Calculated properties

* CdSn4Se5 [I4/m]: optB88-vdW (remark: doubtful: it includes the strain energy of another functional's geometry) E_f -0.47 eV per atom
* TaRh2 [Cmcm]: optPBE-vdW E_f -0.46 eV per atom